Calculated properties

Ge(111) contacted by Bi / r²SCAN with HSE06 band edges / electron injection barrier: 0.628 eV / hole injection barrier: 0.0250 eV
SmRh(100) (Pm-3m) contact on Li3Sb(100) (Fm-3m) / r²SCAN+rVV10 with HSE06 band edges (remark: this method failed a lab check: a barrier's change between two metals on one substrate; 4f levels left out) / electron injection barrier: 0.597 eV / hole injection barrier: 0.432 eV
W3O7 (P3) / r²SCAN / mass per unit volume: 9.72 g/cc / decomposition energy ΔEd (compound minus competing phases): 78 meV per atom / cohesive energy of the solid: 6.50 eV per atom / N(EF): 0.29 per eV per atom
RuTa3 (P4/mmm) / r²SCAN / E_form: -0.3 eV per atom
P63mc GaN(11-20) on Fd-3m Si(110), fit 3 / r²SCAN+rVV10 / interfacial work of separation: 2.31 J/m^2 / shortest nearest-neighbor distance across the interface: 1.76 Å / interface dipole: -0.659 eV
BeNb3C (Cmcm) / r²SCAN+rVV10 with HSE06's edges / electron barrier height Φe of the Schottky contact to GaN(10−10), calculated with r2SCAN+rVV10 and HSE06 band-edge positions: 1.20 eV / hole Schottky barrier in contact with GaN(10−10) from r2SCAN+rVV10 using HSE06 band edges: 2.05 eV
Ba2Nb5O9(001) (P4/mmm) contact on MgO(100) (Fm-3m) / r²SCAN+rVV10 with HSE06 band edges (remark: this method failed a lab check: a barrier's change between two metals on one substrate) / electron injection barrier: 3.32 eV / hole injection barrier: 3.37 eV
MnFe4CoRh2 (P4mm) / r²SCAN / net magnetization: 2.4 Bohr magnetons per atom
TiSi2(010) (Cmcm) contact on KZnF3(100) (Pm-3m) / r²SCAN+rVV10 with HSE06 band edges (remark: this method failed a lab check: a barrier's change between two metals on one substrate) / electron injection barrier: 1.70 eV / hole injection barrier: 4.68 eV
Cd2SeTe(110) contacted by CoSi2 / r²SCAN with HSE06 band edges (remark: this method failed a lab check: a barrier's change between two contacts on one III–V crystal; this method failed a lab check: a barrier's change between two nitrides or other such compounds on Si or Ge) / electron injection barrier: -0.00218 eV / hole injection barrier: 1.10 eV
MoLa2N3 (Immm) / r²SCAN / net magnetization: 0.0 Bohr magnetons per atom
ZnO/Cd0.25Zn0.75O on ZnO(10−10) / HSE06 + spin-orbit coupling / band offset CBM(second layer) − CBM(first layer): -0.520 eV / theoretical band gap Eg of the first layer: 2.47 eV / theoretical band gap Eg of the second layer: 1.92 eV
NaBr(110) (Fm-3m) grown on As2S3(010) (P2_1/c) / r²SCAN+rVV10 / interfacial work of separation: 0.258 J/m^2 / shortest nearest-neighbor distance across the interface: 3.02 Å / interface dipole: 0.278 eV
film of AlF3(01-12) (R-3c) on Ga2O3(10-11) (R-3c), lattice match 2 / r²SCAN+rVV10 with HSE06 band edges / band offset VBM(film) − VBM(substrate): -2.25 eV / band offset CBM(film) − CBM(substrate): 3.86 eV
CoSn2(101) (I4/mcm) contact on CaSb2O6(10-12) (P-31m) / r²SCAN+rVV10 with HSE06 band edges (remark: this method failed a lab check: a barrier's change between two metals on one substrate) / electron injection barrier: 0.734 eV / hole injection barrier: 4.07 eV
interface of Ge with Si0.1875Ge0.8125, (001) orientation, at the in-plane lattice constant of Ge / HSE06 + spin-orbit coupling / band offset CBM(second layer) − CBM(first layer): -0.00922 eV / band offset VBM(first layer) − VBM(second layer): 0.117 eV / theoretical band gap Eg of the first layer: 0.716 eV / theoretical band gap Eg of the second layer: 0.824 eV